Computed values

Zr2NiSbP in P63/mmc, #194 was studied in v2-sregTM, where its density of states N(E) averaged over approximately EF ± 0.2 eV equals 0.624 states/eV per atom.
Within WC, Ta3Sb4 in I4/mmm, #139 is found to have a density of states N(E) averaged over approximately EF ± 0.2 eV of 0.456 states/eV per atom.
Within PBEsol, WAl5 in R32, #155 (under biaxial strain of -2% in the (10-10) plane) is found to have a density of states N(E) averaged over approximately EF ± 0.2 eV of 0.248 states/eV per atom, an E(ε) − E(0) of 11.48 meV per atom and an average of the two in-plane principal stresses (tension taken as positive) of -6.078 GPa.
RhCu7 in Fm-3m, #225 (under biaxial strain of -2% in the (001) plane) was studied in PBEsol, where its density of states N(E) averaged over approximately EF ± 0.2 eV equals 0.441 states/eV per atom, its E(ε) − E(0) equals 5.224 meV per atom and its average of the two in-plane principal stresses (tension taken as positive) equals -3.698 GPa.
UFe4Si4 in I4/m, #87 was studied in HSE06 (remark: not the ground state), where its density of states N(E) averaged over approximately EF ± 0.2 eV equals 0.240 states/eV per atom, its spin polarisation in the vicinity of the Fermi level equals -19.47 % and its largest single-site spin moment (m_max) equals 1.978 Bohr magnetons.
PbHgSe2 in Amm2, #38 (at 2 gigapascals) was studied in SCAN, where its density of states N(E) averaged over approximately EF ± 0.2 eV equals 0.288 states/eV per atom and its average Fermi velocity equals 4.486 10⁵ m/s.
Within PBEsol, MgLa2C2 in I4/mmm, #139 is found to have a density of states N(E) averaged over approximately EF ± 0.2 eV of 0.817 states/eV per atom.
MgHfYAg in P4mm (on the lattice of MgHfZrAg) was studied in TM, where its density of states N(E) averaged over approximately EF ± 0.2 eV equals 1.058 states/eV per atom and its average Fermi velocity equals 2.775 10⁵ m/s.
Within PBEsol, ZrPt3Ge2Si2 in Pm, #6 (fixed ZrNi3Ge2Si2 cell) is found to have a density of states N(E) averaged over approximately EF ± 0.2 eV of 0.372 states/eV per atom.
Within HSE06, TiNiAl3 in P3m1 (on the lattice of TiAgAl3) is found to have a density of states N(E) averaged over approximately EF ± 0.2 eV of 0.504 states/eV per atom.
Within r²SCAN, Au2CdZn in P4/mmm, #123 is found to have a density of states N(E) averaged over approximately EF ± 0.2 eV of 0.235 states/eV per atom and an average Fermi velocity of 12.23 10⁵ m/s.
Within r²SCAN, Pb2CGe in R3m, #160 ([0001] axis strained uniaxially by +0.75%) is found to have a density of states N(E) averaged over approximately EF ± 0.2 eV of 0.232 states/eV per atom, an average Fermi velocity of 5.763 10⁵ m/s, an E(ε) − E(0) of 0.360 meV per atom and an applied uniaxial stress (σ > 0 for tension) of 0.708 GPa.
Ca2HfFeO6 in Fm-3m, #225 was studied in PBEsol, where its density of states N(E) averaged over approximately EF ± 0.2 eV equals 0.343 states/eV per atom, its spin polarisation in the vicinity of the Fermi level equals -100 %, its VRH shear modulus G equals 78.47 GPa, its Hill-averaged Young's modulus equals 207.4 GPa, its single-crystal elastic constant C11 equals 395.4 GPa and its single-crystal elastic constant C12 equals 93.04 GPa.
Within rev-vdW-DF2, Ta3Pd in Cmmm, #65 (at 12 gigapascals) is found to have a density of states N(E) averaged over approximately EF ± 0.2 eV of 0.889 states/eV per atom and an average Fermi velocity of 4.272 10⁵ m/s.
Within LDA, AgSnAs in C2, #5 is found to have a density of states N(E) averaged over approximately EF ± 0.2 eV of 0.190 states/eV per atom.
Within PBEsol+SOC, UCuGa in P-62m, #189 is found to have a density of states N(E) averaged over approximately EF ± 0.2 eV of 2.018 states/eV per atom, a largest single-site spin moment (m_max) of 1.973 Bohr magnetons and a maximum on-site orbital magnetic moment (absolute value) of 1.707 Bohr magnetons.
Within PBEsol, LuB2C2 in P4/mbm, #127 (+1.5% [110]/[001] shear strain) is found to have a density of states N(E) averaged over approximately EF ± 0.2 eV of 0.149 states/eV per atom, an E(ε) − E(0) of 0.492 meV per atom and a shear stress of 1.246 GPa.
MoSn2S4Se2 in P-3m1, #164 was studied in r²SCAN+rVV10, where its density of states N(E) averaged over approximately EF ± 0.2 eV equals 0.261 states/eV per atom.
Within HSE06, Co3PtGe4 in C2/m, #12 is found to have a density of states N(E) averaged over approximately EF ± 0.2 eV of 0.209 states/eV per atom.
Within revTPSS, MoSi in P213, #198 is found to have a density of states N(E) averaged over approximately EF ± 0.2 eV of 0.666 states/eV per atom.
Ru2CuAl in P2/m was studied in LDA, where its density of states N(E) averaged over approximately EF ± 0.2 eV equals 0.967 states/eV per atom.
YZrFe2CGe2 in Cm, #8 was studied in PBEsol, where its density of states N(E) averaged over approximately EF ± 0.2 eV equals 0.524 states/eV per atom.
LuHfNi2Ga4 in Amm2 was studied in HSE06, where its density of states N(E) averaged over approximately EF ± 0.2 eV equals 0.165 states/eV per atom.
Within HSE06, Pt7Al in Fm-3m, #225 ([111] axis strained uniaxially by +1%) (remark: doubtful: the average over energy may be far from the value at the Fermi level itself, and can even change the other way) is found to have a density of states N(E) averaged over approximately EF ± 0.2 eV of 0.852 states/eV per atom.